SnZrBa2O6 (space group Fm-3m) by DFT-LDA (remark: doubtful: it includes the strain energy of another functional's geometry) -> mixing energy relative to BaZrO3 and BaSnO3 in the I4/mcm structure -31.06 meV per atom